First-principles data

With DFT (r2SCAN), we obtain for the (10-10) Os3V2Ti3 surface (space group R-3m, no. 166) a surface formation energy of 3.08 J m-2.

With DFT (r2SCAN), we obtain for the (10-11) Ta7LuO19 surface (space group P-6c2, no. 188) a surface formation energy of 1.41 J m-2.

With r2SCAN+D4, we obtain for the (10-10) surface of TeS (space group P3121) a surface formation energy of 0.16 J m-2.

Calculations on the (10-10) surface of Sr7Sc6TiO18 (space group R-3) with DFT (r2SCAN) yield a surface formation energy of 1.29 J m-2.